DFT results

PBE gives CaLaAg4Ge4 [C2/m] an average Ag-site bond length (4 nearest neighbors) of 2.672 Å.

PBE+D3(BJ) predicts that AgGaSeTe [R3m] (on the lattice of InGaSeTe) (remark: doubtful) has an average Ag-site bond length (4 nearest neighbors) of 2.683 Å.

PBE+D3(BJ) gives monoclinic AgPO2H2 [#12] an average Ag-site bond length (4 nearest neighbors) of 2.356 Å.

rev-vdW-DF2 predicts that monoclinic Ag4Ga4SSe7 [#6] has an average Ag-site bond length (4 nearest neighbors) of 2.615 Å.